Computed values

cubic Ga16Ru7Hf6 (Fm-3m, #225) | r²SCAN | mean Bader basin volume V_Bader of Hf 15.3 Å3 | mean Bader basin volume V_Bader of Ru 18.9 Å3 | mean Bader basin volume V_Bader of Ga 14.8 Å3
monoclinic Rb2GeW3O12 (C2, #5) | r2SCAN shifted to the HSE06 gap | energy at which direct absorption first reaches 1 per micrometre 4.42 eV | theoretical absorption onset relative to the band gap 0.20 eV | energy at which direct absorption first reaches 10 per micrometre 4.95 eV | absorption coefficient at 589 nm from direct transitions 0.00 per μm | η_max of an ideal 0.5 μm thick solar cell (direct transitions only) 0.0 %
HgMnF6 (R-3) | r2SCAN+U | mean Bader basin volume V_Bader of Hg 17.8 Å3 | mean Bader basin volume V_Bader of Mn 6.2 Å3 | mean Bader basin volume V_Bader of F 13.7 Å3
monoclinic Sn3In7 (C2/m, #12) | r²SCAN | ħω_p 5.92 eV | rms Fermi velocity ⟨v_F²⟩^(1/2) 9.24 ×10⁵ m/s | ρ·λ 13.9 ×10⁻¹⁶ Ω m² | minimum plasma frequency 5.30 eV | maximum plasma energy ħω_p 6.21 eV | resistivity–mean free path product along the best axis 12.6 ×10⁻¹⁶ Ω m²